{"compound": "C14H11ErN2O11", "space_group": "P-1", "method": "hybrid DFT (HSE06)", "remark": "4f levels left out", "calculated band gap [eV]": 3.8}
{"compound": "ScNbNi2Sn2", "space_group": "Pmn21", "system": "119Sn Mössbauer spectrum", "method": "DFT (r2SCAN)", "average Mössbauer isomer shift (IS) referenced to CaSnO3 or SnO2 [mm/s]": 1.53}
{"compound": "Cu3SbS4", "space_group": "P-43m", "method": "DFT (r2SCAN)", "Cu 3d PDOS at EF (states/eV/Cu atom)": 0.22, "Sb 5s PDOS at EF (states/eV/Sb atom)": 0.084, "Sb 5p PDOS at EF (states/eV/Sb atom)": 0.026, "S 3p PDOS at EF (states/eV/S atom)": 0.21}
{"compound": "Ga2Cu4La3", "space_group": "C2/m", "method": "DFT (r2SCAN)", "mean Bader basin volume V_Bader of La [Å³]": 24.4, "mean Bader basin volume V_Bader of Cu [Å³]": 18.0, "mean Bader basin volume V_Bader of Ga [Å³]": 21.4}
{"compound": "Sn3YBa", "space_group": "Cmcm", "method": "DFT (r2SCAN)", "Ba 5d PDOS at EF (states/eV/Ba atom)": 0.54, "Y 4d PDOS at EF (states/eV/Y atom)": 0.62, "Sn 5s PDOS at EF (states/eV/Sn atom)": 0.031, "Sn 5p PDOS at EF (states/eV/Sn atom)": 0.31}
{"compound": "SnCaSr2Te4", "space_group": "P2/m", "method": "r2SCAN+rVV10 shifted to the HSE06 gap", "calculated absorption threshold measured from the band-gap energy [eV]": 0.18, "direct absorption onset at α = 10 μm⁻¹ [eV]": 2.80, "linear absorption coefficient (direct transitions, 589 nm) [per μm]": 0.00, "ideal solar cell efficiency for a 0.5 μm thick absorber with direct absorption only [%]": 12.8}
{"compound": "GaMnSc", "space_group": "P63/mmc", "method": "DFT (r2SCAN)", "main component Vzz of the EFG tensor at Sc [×10²¹ V/m²]": -2.30, "asymmetry parameter of the electric field gradient at Sc": 0.01, "size of the Sc NMR quadrupolar coupling CQ [MHz]": 12.3, "highest nuclear quadrupole resonance frequency of scandium [MHz]": 2.63, "main component Vzz of the EFG tensor at Mn [×10²¹ V/m²]": 6.19, "asymmetry parameter of the electric field gradient at Mn": 0.15}
{"compound": "Rb2Pb2AsP", "space_group": "P3m1", "method": "hybrid DFT (HSE06)", "calculated band gap [eV]": 0.8}
{"compound": "Ni12Nd2P7", "space_group": "P-6", "method": "DFT (r2SCAN)", "L* value": 73, "CIELAB a*": 2, "CIELAB b* (+ yellow, − blue)": 6, "chroma in the CIE L*a*b* colour space": 7}
{"compound": "Y6CoRh", "space_group": "Pmn21", "method": "DFT (r2SCAN)", "Y 4d PDOS at EF (states/eV/Y atom)": 0.98, "Co 3d PDOS at EF (states/eV/Co atom)": 0.61, "Rh 4d PDOS at EF (states/eV/Rh atom)": 0.23}
{"compound": "AuCaSrP", "space_group": "F-43m", "method": "r2SCAN shifted to the HSE06 gap", "linear absorption coefficient (direct transitions, 589 nm) [per μm]": 37, "ideal solar cell efficiency for a 0.5 μm thick absorber with direct absorption only [%]": 22.3}
{"compound": "La2AgPdO6", "space_group": "P-1", "method": "DFT (r2SCAN)", "C24 [GPa]": 2.6, "C25 [GPa]": 4.4, "C26 [GPa]": 9.0, "C34 [GPa]": 6.9, "C35 [GPa]": -11.6, "C36 [GPa]": 7.9}
{"compound": "Fe5V2", "space_group": "I4/mmm", "method": "DFT (r2SCAN)", "V 3d PDOS at EF (states/eV/V atom)": 0.52, "Fe 3d PDOS at EF (states/eV/Fe atom)": 0.51}
{"compound": "OsPbBa2O6", "space_group": "P-1", "method": "DFT (r2SCAN)", "mean Bader basin volume V_Bader of Ba [Å³]": 23.6, "mean Bader basin volume V_Bader of Pb [Å³]": 19.3, "mean Bader basin volume V_Bader of Os [Å³]": 10.1, "mean Bader basin volume V_Bader of O [Å³]": 13.7}
{"compound": "Zn3TiSc2", "space_group": "P4/mmm", "method": "DFT (r2SCAN)", "real part of the dielectric function at 633 nm": 2.3, "imaginary part of the relative permittivity at 633 nm": 18}
{"compound": "AuYO", "space_group": "P4/nmm", "method": "DFT (r2SCAN)", "reflectivity for light of wavelength 450 nm [%]": 48, "reflectivity for light of wavelength 550 nm [%]": 55, "reflectivity for light of wavelength 633 nm [%]": 51, "reflectivity for light of wavelength 650 nm [%]": 50}